Simulation summary

γ-InSe [R3m], interstitial tantalum (Ta_i) by r2SCAN+rVV10 => d_NN(Ta–Se) at q = +3 2.66 angstrom, d_NN(Ta–Se) at q = +2 2.68 angstrom, d_NN(Ta–Se) at q = +1 2.63 angstrom, d_NN(Ta–Se) at q = -1 2.54 angstrom
PCl3/(2×2)-O/Ru(0001) with a quarter monolayer of hcp-site O, coverage 0.99 × 10¹⁴ cm⁻², molecular state by r2SCAN+rVV10 (remark: at best metastable, as a reacted form is lower in r2SCAN+rVV10) => total Bader charge summed over the adsorbate atoms, net of nuclear charge -0.03 e, ΔΦ -0.13 eV
elementary step SiCH3(ads) + H(ads) → CH4(ads) + Si(ads) on Co(0001) by harmonic transition-state theory on RPBE//rev-vdW-DF2 => log10 of the forward rate constant in s⁻¹ at 200 °C, per site at unit coverages -10.1, log10 of the forward rate constant in s⁻¹ at 300 °C, per site at unit coverages -6.0, log10 of the forward rate constant in s⁻¹ at 400 °C, per site at unit coverages -3.1, log10 of the reverse reaction rate per site in s⁻¹ at unit coverages and 300 °C -2.0
wurtzite GaN [P63mc], pair made of interstitial fluorine and an oxygen substitutional on nitrogen (F_i–O_N), charge +1, spin 1/2, about C1 symmetry, nucleus: O with 4 Ga at 1.94 to 2.14 Å, part of the defect, 3.91 Å from the atom with the most spin by DD-PBE0 on HSE06 geometries (remark: this charge is never the stable one) => isotropic hyperfine interaction with the oxygen-17 nucleus 0.35 MHz, uniaxial hyperfine constant b of the oxygen-17 nucleus (A∥ = a + 2b) -0.39 MHz, e²qQ/h for ¹⁷O -2.33 MHz, spin density integrated over the atom's Voronoi cell 0.001 electrons
a-InGaZnO (In:Ga:Zn = 5:1:6), O atom (bonded to 4 In; 2.82 Å from the defect) at interstitial H (charge -1; as a hydroxyl; nearest metals In at 2.6 Å, Zn at 2.6 Å, In at 2.7 Å, Zn at 2.7 Å and In at 2.8 Å) by HSE06 on r2SCAN geometries (remark: such values missed their lab check; a learned potential made the glass; the structure isn't a minimum in HSE06; it may ionize in a larger cell; metals trap two of the electrons, and in HSE06 such forms are almost never as stable as charge +1) => ¹⁷O C_Q 2.30 MHz
gaseous Ge(SiH3)4, name: tetrakis(silyl)germane by ωB97X-D3(BJ) => Ge partial atomic charge (Hirshfeld) -0.03 e, Hirshfeld charge on each silyl ligand 0.01 e
CH3CHC adsorbed on Rh(211) by rev-vdW-DF2 => q_Bader(ads) -0.34 e, work function shift on adsorption at 1 adsorbate per 1.07 nm² -0.35 eV, maximum harmonic vibrational wavenumber of the adsorbate 3007 cm-1
first intermediate in the aqueous cleavage of the Si-Sb bond of SiH2(OH)-SbH2 (a cluster model of antimony-doped silicon) by HF2⁻, 3 further explicit waters, etchant at 1 mol/L, associative path; at this point: adduct by B3LYP-D4/C-PCM => r(Si–Sb_leaving) 2.620 angstrom, internuclear separation R(Si–F) of the new bond 1.768 angstrom, angle subtended at the central atom by the added group and the leaving group 90 deg
tetragonal ZrO2 (P42/nmc) with Ce on 12.5% of cation sites in a layer-by-layer filling of adjacent cation planes normal to the polar phase's b axis, σ = 0, Zr28Ce4O64 supercell by DFT-LDA (remark: the same calculation in r2SCAN+rVV10 missed its lab check) => mean strain-clamped static permittivity, electronic plus ionic 38.9, ε_min^S (static, smallest principal value) 23.1, intermediate principal clamped static permittivity ε^S 43.7, highest principal component of the static clamped-strain permittivity 49.8
glassy InGaZnO4, Ga atom (bonded to 4 O; 2.58 Å from the defect) at an O vacancy holding two H (charge +2; as one H on metal and a hydroxyl; the missing O was bonded to 1 Ga and 3 Zn; nearest metals Zn at 1.8 Å, Zn at 1.9 Å, Zn at 2.7 Å, Ga at 3.1 Å and In at 3.4 Å) by LAK on r2SCAN geometries (remark: such values missed their lab check; a learned potential made the glass) => ⁷¹Ga QCC (C_Q) 22.8 MHz
amorphous Si3N4 film surface with NH2 and NH site densities of 4.3 and 4.3 nm⁻², respectively, reaction N-H* + HfCl4 → N-HfCl3* + HCl at a full inhibitor layer of butyltrihydroxysilane (bound by Si(nBu)(OH)3 + NH2* → SiC4H11O3* + NH3; 3.4 per nm²), A = 1.16 nm², P = 10 Pa by transition-state theory on ωB97M-V//r2SCAN+rVV10 (remark: not checked against measurements; an unconfirmed saddle; its edge-sharing tetrahedra may be unusually reactive; one patch of a glass that a learned potential made; the separated products may be too high; the slab has a lower form; with estimated vibrations) => log10 of net reaction events per site per second at 150 °C, disregarding competing reactions -15.5, log10 of net reaction events per site per second at 250 °C, disregarding competing reactions -11.6, log10 of net reaction events per site per second at 350 °C, disregarding competing reactions -10.0
gaseous SnOCl, name: chlorooxotin by PBE0-D3(BJ)//ωB97X-D3(BJ) (remark: not checked against measurements) => vertical ionization energy 10.12 eV, adiabatic ionization potential with rearrangement of the cation 8.73 eV, electron affinity at the fixed neutral geometry 2.66 eV, adiabatic electron affinity 3.08 eV, anion vertical electron detachment energy (VEDE) 3.38 eV
atomic O adsorbed on bare rutile TiO2(110), coverage 0.87 per nm² by r2SCAN+rVV10 => shortest adsorbate–surface O–Ti distance 2.10 angstrom, d(O_ads–O_surf), shortest 1.46 angstrom
isolated K⁰–Re⁰ atom pair, state: lowest found, energy reference: free atoms by scalar-relativistic MP2 (remark: not checked against measurements) => V(r = 0.45 Å) 2644.1 eV, V(r = 0.5 Å) 1898.4 eV, V(r = 0.6 Å) 1049.0 eV, V(r = 0.7 Å) 615.6 eV, V(r = 0.8 Å) 369.0 eV, V(r = 0.9 Å) 226.0 eV
monoclinic (P21/c) HfO2, clamped to the polar phase's (111) plane at +1% biaxial strain, in its own lowest orientation by DFT-LDA (remark: not checked against measurements) => shortest lattice parameter of the pseudocubic cell 4.862 angstrom, intermediate axis length of the pseudocubic unit cell 5.013 angstrom, pseudocubic long-axis length 5.241 angstrom
pristine amorphous Al2O3 surface, reaction AlCl3(CO)* + CO(g) → AlCl3(CO)2* at a top Al atom (originally bonded to 3 O), surface area of 1.11 nm² per cell by RPBE//r2SCAN+rVV10 (remark: not checked against measurements; a state may be metastable; one patch of a glass that a learned potential made) => ΔE_rxn for the ligand-uptake step 0.21 eV